RhPdGe$_{2}$ (space group Pmn2$_{1}$, #31)
functional: DFT-r2SCAN
ε$_{2}$ at 0.5 eV excluding the intraband (Drude) term: 14
ε$_{2}$ at 0.75 eV excluding the intraband (Drude) term: 12
ε$_{2}$ at 1 eV excluding the intraband (Drude) term: 17
ε$_{2}$ at 1.25 eV excluding the intraband (Drude) term: 23
ε$_{2}$ at 1.5 eV excluding the intraband (Drude) term: 23
ε$_{2}$ at 2 eV excluding the intraband (Drude) term: 22

Hf$_{4}$Ni$_{3}$Pd (space group Pmm2, #25)
functional: DFT-r2SCAN
ε$_{2}$ at 3 eV excluding the intraband (Drude) term: 12
ε$_{2}$ at 5 eV excluding the intraband (Drude) term: 9.7

Lu3TlN (space group Pm-3m)
functional: DFT-r2SCAN
ε$_{2}$ at 3 eV excluding the intraband (Drude) term: 16
ε$_{2}$ at 5 eV excluding the intraband (Drude) term: 7.5

Sc$_{2}$Zr$_{2}$CBi$_{2}$ (space group I4/mmm, #139)
functional: DFT-r2SCAN
ε$_{2}$ at 3 eV excluding the intraband (Drude) term: 11
ε$_{2}$ at 5 eV excluding the intraband (Drude) term: 10

La$_{3}$CuN (space group P4/mbm, #127)
functional: r²SCAN+rVV10
ε$_{2}$ at 0.5 eV excluding the intraband (Drude) term: 84
ε$_{2}$ at 0.75 eV excluding the intraband (Drude) term: 47
ε$_{2}$ at 1 eV excluding the intraband (Drude) term: 24
ε$_{2}$ at 1.25 eV excluding the intraband (Drude) term: 24
ε$_{2}$ at 1.5 eV excluding the intraband (Drude) term: 17
ε$_{2}$ at 2 eV excluding the intraband (Drude) term: 11

Y$_{8}$C$_{4}$O$_{3}$ (space group C2/m, #12)
functional: DFT-r2SCAN
ε$_{2}$ at 0.5 eV excluding the intraband (Drude) term: 21
ε$_{2}$ at 0.75 eV excluding the intraband (Drude) term: 21
ε$_{2}$ at 1 eV excluding the intraband (Drude) term: 14
ε$_{2}$ at 1.25 eV excluding the intraband (Drude) term: 12
ε$_{2}$ at 1.5 eV excluding the intraband (Drude) term: 10
ε$_{2}$ at 2 eV excluding the intraband (Drude) term: 8.4

V$_{5}$GaAl$_{2}$ (space group I4/mmm, #139)
functional: DFT-r2SCAN
ε$_{2}$ at 3 eV excluding the intraband (Drude) term: 19
ε$_{2}$ at 5 eV excluding the intraband (Drude) term: 8.4

YPt$_{8}$P$_{2}$ (space group C2/m, #12)
functional: DFT-r2SCAN
ε$_{2}$ at 3 eV excluding the intraband (Drude) term: 12
ε$_{2}$ at 5 eV excluding the intraband (Drude) term: 7.5

GdPb$_{3}$ (space group Pm$\bar{3}$m, #221)
functional: DFT-r2SCAN
ε$_{2}$ at 0.5 eV excluding the intraband (Drude) term: 77
ε$_{2}$ at 0.75 eV excluding the intraband (Drude) term: 48
ε$_{2}$ at 1 eV excluding the intraband (Drude) term: 40
ε$_{2}$ at 1.25 eV excluding the intraband (Drude) term: 50
ε$_{2}$ at 1.5 eV excluding the intraband (Drude) term: 35
ε$_{2}$ at 2 eV excluding the intraband (Drude) term: 20

Mg3InGa4 (space group Pmma)
functional: DFT-r2SCAN
ε$_{2}$ at 0.5 eV excluding the intraband (Drude) term: 227
ε$_{2}$ at 0.75 eV excluding the intraband (Drude) term: 105
ε$_{2}$ at 1 eV excluding the intraband (Drude) term: 57
ε$_{2}$ at 1.25 eV excluding the intraband (Drude) term: 37
ε$_{2}$ at 1.5 eV excluding the intraband (Drude) term: 30
ε$_{2}$ at 2 eV excluding the intraband (Drude) term: 20

ScPt6Zn5 (space group Cmmm)
functional: DFT-r2SCAN
ε$_{2}$ at 3 eV excluding the intraband (Drude) term: 14
ε$_{2}$ at 5 eV excluding the intraband (Drude) term: 8.1

Ti$_{5}$Pd$_{5}$Cu$_{2}$ (space group C2/m, #12)
functional: DFT-r2SCAN
ε$_{2}$ at 0.5 eV excluding the intraband (Drude) term: 70
ε$_{2}$ at 0.75 eV excluding the intraband (Drude) term: 51
ε$_{2}$ at 1 eV excluding the intraband (Drude) term: 41
ε$_{2}$ at 1.25 eV excluding the intraband (Drude) term: 35
ε$_{2}$ at 1.5 eV excluding the intraband (Drude) term: 28
ε$_{2}$ at 2 eV excluding the intraband (Drude) term: 21

La$_{5}$Cu$_{2}$Zn$_{5}$ (space group C2/m, #12)
functional: DFT-r2SCAN
ε$_{2}$ at 3 eV excluding the intraband (Drude) term: 7.2
ε$_{2}$ at 5 eV excluding the intraband (Drude) term: 6.8

Mg5Sn6 (space group Immm)
functional: DFT-r2SCAN
ε$_{2}$ at 3 eV excluding the intraband (Drude) term: 20
ε$_{2}$ at 5 eV excluding the intraband (Drude) term: 2.3

Ho4RhIn (space group F-43m)
functional: DFT-r2SCAN
ε$_{2}$ at 3 eV excluding the intraband (Drude) term: 13
ε$_{2}$ at 5 eV excluding the intraband (Drude) term: 7.6

ordered Ta$_{0.5}$Nb$_{2.5}$W$_{2}$ (space group P4/mmm, #123)
functional: DFT-r2SCAN
ε$_{2}$ at 0.5 eV excluding the intraband (Drude) term: 72
ε$_{2}$ at 0.75 eV excluding the intraband (Drude) term: 31
ε$_{2}$ at 1 eV excluding the intraband (Drude) term: 21
ε$_{2}$ at 1.25 eV excluding the intraband (Drude) term: 19
ε$_{2}$ at 1.5 eV excluding the intraband (Drude) term: 20
ε$_{2}$ at 2 eV excluding the intraband (Drude) term: 21